Calculated properties

zinc blende SiGe by WC (remark: doubtful: it includes the strain energy of another functional's geometry) → configurational energy (Pmma ordering taken as zero) 8.286 meV per atom
orthorhombic TaSbO5 in Pmmm by revTPSS (remark: doubtful: it includes the strain energy of another functional's geometry) → configurational energy (Pmma ordering taken as zero) 15.13 meV per atom